DFT results

formula	symmetry	case	functional	remark	result	measured
Ga2B2P3Sb	P3m1	-	LDA	-	density of states within about 0.4 eV of the Fermi level 0.206 states/eV per atom	-
Ba2MoWO8	P2/c	2 + 2 superlattice	PBEsol	-	theoretical band gap 4.08 eV	-
Hf-Co-Ni-Pt compound Hf4Co2NiPt	P-1	2/2 superlattice	PBEsol	-	formation energy -0.62 eV/atom	-
NdSeF	P4/nmm	-	PBEsol	-	net magnetic moment 1.00 μB/atom	-
LaCN2Br	P21/m	-	r2SCAN	-	density 5.057 g/cm³; mean distance to the nearest neighbour 1.886 Å; lattice constant a 5.397 Å; lattice constant b 4.082 Å; lattice constant c 7.831 Å; β of the conventional cell 99.86 °	-
ScYC3N6	P21/m	2/2 superlattice	PET-OMAD-S (machine-learned potential)	-	volume 11.6 Å³/atom	-
yttrium germanide (YGe3)	Cmcm	-	r2SCAN	-	lattice constant a 4.022 Å; lattice constant b 21.10 Å; lattice constant c 3.897 Å; density 6.160 g/cm³; mean distance to the nearest neighbour 2.606 Å; mean distance from Ge to its 2 nearest neighbours 2.596 Å	-
yttrium carbide (Y5C)	R-3m	-	SevenNet-0 (machine-learned potential)	-	elastic constant C44 9.60 GPa; highest zone-centre vibration of the computed cell 357.1 cm⁻¹; Poisson's ratio (Hill average) 0.380; longitudinal speed of sound in a polycrystal 3.759 km/s; transverse speed of sound in a polycrystal 1.654 km/s; elastic Debye temperature 183.5 K	-
Mg-Pd-Al compound Mg2PdAl	P63/mmc	-	r2SCAN	-	lattice constant a 4.395 Å; lattice constant c 8.602 Å; density 4.200 g/cm³; mean distance to the nearest neighbour 2.694 Å; mean distance from Pd to its 11 nearest neighbours 2.805 Å	-
zirconium titanium silicide (ZrTiSi4)	Amm2	1/1 superlattice	r2SCAN	-	density of states within about 0.4 eV of the Fermi level 0.257 states/eV per atom	-
V2TaZrGeSi	Pm	2/2 superlattice	r2SCAN	-	density of states within about 0.4 eV of the Fermi level 0.447 states/eV per atom	-
copper indium telluride (CuInTe2)	Pmn21	-	HSE06	-	formation energy -0.37 eV/atom	CuInTe2 (I-42d): formation enthalpy -107.1 kJ/mol
zircon-type CrYO4	-	-	mTASK	-	density of states within about 0.4 eV of the Fermi level 0.327 states/eV per atom; spin polarisation near the Fermi level 100 %; largest spin moment on one atom 1.171 μB	-
Li3AgH4Se2S2	P1	1 + 1 superlattice	PET-OMat-S (machine-learned potential)	-	shear modulus (Hill average) 7.13 GPa; Young's modulus (Hill average) 19.19 GPa; highest zone-centre vibration of the computed cell 2608 cm⁻¹; Poisson's ratio (Hill average) 0.346; longitudinal speed of sound in a polycrystal 3.319 km/s; transverse speed of sound in a polycrystal 1.609 km/s	-
Co-Rh-Pt compound CoRhPt4	Cmmm	1/1 superlattice	PBEsol	-	net magnetic moment 0.56 μB/atom	-
MnSeS	P-3m1	4 + 4 superlattice	PBEsol+DMFT	-	largest lasting moment of a d shell in the paramagnet 3.025 μB; largest instantaneous moment of a d shell 3.279 μB	-
Sc2AsS	R-3m	-	PBEsol	-	elastic Debye temperature 473.9 K	-
NbRu3	P63/mmc	-	r2SCAN	-	lattice constant a 5.551 Å; lattice constant c 4.354 Å; density 11.32 g/cm³; mean distance to the nearest neighbour 2.701 Å; mean distance from Ru to its 12 nearest neighbours 2.738 Å	-
niobium sulfide (NbS2)	R3m	-	r2SCAN+rVV10	doubtful: it includes the strain energy of another functional's geometry	formation energy -1.27 eV/atom	NbS2 (phase not stated): formation enthalpy -356 kJ/mol (298.15 K)
LaV2Si2C	P4/mmm	-	MACE-MPA-0 (machine-learned potential)	-	formation energy -0.66 eV/atom	-
LuOBr	-	ultrathin sheet, double layer, interlayer rotation 180°, Br at the O top site	r2SCAN+D3(BJ)	-	electron affinity 3.20 eV	-
Ga3InN2As2	P-4m2	-	rMS-RPBEl	doubtful: it includes the strain energy of another functional's geometry	formation energy 0.03 eV/atom	-
CaCoAuGe2	I-4m2	-	PET-OMat-S (machine-learned potential)	-	volume 18.8 Å³/atom	-
Nb-Pd-Pt compound Nb2Pd3Pt3	Pmmm	1/1 superlattice	PBEsol	-	volume 15.2 Å³/atom	-